Simulation summary

Task: estimate the r²SCAN result for monoclinic KLaO3Pd (C2/m).
Answer: La NQCC (absolute value) 27.3 MHz and max. NQR freq. (La) 5.26 MHz

Q: What does r²SCAN give for Ca2Pt4Sn3Bi (P-4m2)?
A: The Bi NQCC (absolute value) is 299 MHz and the max. NQR freq. (Bi) is 49.9 MHz.

Q: What does r²SCAN give for rhombohedral BrKO3 (R3m)?
A: The Br NQCC (absolute value) is 348 MHz, the max. NQR freq. (Br) is 174 MHz, the electric field gradient Vzz at O is 19.1 ×10²¹ V/m², the electric field gradient asymmetry η at the oxygen nucleus is 0.07, the O NQCC (absolute value) is 11.8 MHz and the max. NQR freq. (O) is 3.54 MHz.

Task: estimate the r²SCAN result for rhombohedral As2CaNi4 (R-3m).
Answer: As NQCC (absolute value) 45.9 MHz and max. NQR freq. (As) 23.0 MHz

Task: estimate the r2SCAN+rVV10 result for triclinic C7H7KO6S (P-1).
Answer: S NQCC (absolute value) 2.12 MHz and max. NQR freq. (S) 1.21 MHz

Q: What does r²SCAN give for hexagonal Ba3C3CoN3 (P6_3/m)?
A: The N NQCC (absolute value) is 1.79 MHz and the max. NQR freq. (N) is 1.77 MHz.

Task: estimate the r²SCAN result for Ca2Cu4Ga5 (Immm).
Answer: Cu NQCC (absolute value) 10.5 MHz and max. NQR freq. (Cu) 5.45 MHz

Task: estimate the r2SCAN+U result for tetragonal AlCrNbO6 (P4_2nm).
Answer: Cr NQCC (absolute value) 30.9 MHz, max. NQR freq. (Cr) 15.7 MHz, electric field gradient Vzz at Nb 5.77 ×10²¹ V/m², electric field gradient asymmetry η at the niobium nucleus 0.05, Nb NQCC (absolute value) 44.6 MHz and max. NQR freq. (Nb) 7.44 MHz